| Formula | Space group | System | Theory | Result |
|---|---|---|---|---|
| Cu2SrAsSb | P4/nmm | - | SevenNet-0 (machine-learned potential) | formation energy -0.47 eV/atom |
| Cu2O3 | Fdd2 | (110) surface, 7.5 Å film | r²SCAN+rVV10 | surface energy 1.50 J/m2 |